{"compound": "In6P2As3Sb", "space_group": "P3m1", "system": "N substituting for P (site 1 of 2), 1 in 6", "method": "PET-MAD-S 1.6 (machine-learned potential)", "energy of substitution [eV]": 1.48}
{"compound": "(10-11)-oriented Fe4Ni surface", "space_group": "#166", "system": "8.4 Å slab", "method": "LDA", "average DOS within approximately ±0.2 eV of the Fermi level [states/eV per atom]": 1.204, "spin polarization near the Fermi level [%]": -68.43, "highest spin magnetic moment among all atomic sites [μB]": 2.951}
{"compound": "chalcopyrite copper aluminum diselenide", "space_group": "#122", "system": "C_Se, 12.5% C substitution", "method": "SCAN", "M_tot per cell [μB]": 0.057, "highest spin magnetic moment among all atomic sites [μB]": 0.034}
{"compound": "Co3AuSb12", "space_group": "#148", "system": "Au_Sb× (next to 2 Co), 32-atom cell, chemical potentials of the pure elements", "method": "MACE-MPA-0 (machine-learned potential)", "energy of formation [eV]": 1.02}
{"compound": "Pb6SnSe4Te3", "space_group": "#8", "system": "V_Pb× (site 1 of 6), 42-atom cell, chemical potentials of the pure elements", "method": "LDA", "energy of formation [eV]": 1.79}
{"compound": "TaCoSi", "space_group": "#62", "method": "vdW-DF", "average DOS within approximately ±0.4 eV of the Fermi level [states/eV per atom]": 0.459}
{"compound": "orthorhombic PtSi", "space_group": "Pnma", "system": "Cu substituting for Pt, 12.5% Cu", "method": "HSE", "average DOS within approximately ±0.4 eV of the Fermi level [states/eV per atom]": 0.201}
{"compound": "InSb3S6", "space_group": "#36", "system": "2D sheet, 2 ML", "method": "PET-OMat-S+D3(BJ) (machine-learned potential)", "cleavage energy [J m-2]": 0.62}